According to r²SCAN, Sc_Pd (site 1 of 2) in D022 TaPd3 [I4/mmm, #139] (1 in 27) has a DOS near EF (about ±0.4 eV) of 0.445 states/eV per atom. At the GGA-PBEsol level, a (001)-oriented surface of CsAuSe3 (cesium gold selenide) [C2/c, #15] (14.1 Å film) shows an ionization potential of 4.77 eV. At the LDA level, ScAl5N6 (scandium aluminum nitride) [P31m, #157] (remark: doubtful: it includes the strain energy of another functional's geometry) shows a heat of formation of -1.94 eV atom⁻¹. At the r²SCAN level, a neutral Zr vacancy in a sheet of Zr2TiS6 (27-atom cell, from the pure elements) shows an E_form of 7.16 eV. According to HSE12s, Cu substituting for W in WP2 [Cmc21] (1 in 12) has a DOS near EF (about ±0.4 eV) of 0.129 states/eV per atom. At the optB88-vdW level, Te substituting for I in Ag3SI [R3] (1 in 9) (remark: doubtful: it includes the strain energy of another functional's geometry) shows a substitution energy of 1.33 eV. At the GGA-PBEsol level, Ge substituting for Pb (next to 6 S) in MgPb3S2Se2 [R3m] (1 in 12) shows a substitution energy of 0.79 eV. At the GGA-PBEsol level, YScIn2N4 (yttrium scandium indium nitride) [P2_1/m, #11] shows an electron band mass of 0.16 m₀.